[DFT-r2SCAN] CuLa4LiO8 (space group Cmmm, No. 65): field gradient Vzz (Li) = 0.134 ×10²¹ V/m², field gradient's asymmetry (Li) = 0.06, quadrupole coupling size (Li) = 0.129 MHz, highest NQR line (Li) = 0.065 MHz, field gradient Vzz (Cu) = -17.0 ×10²¹ V/m², field gradient's asymmetry (Cu) = 0.01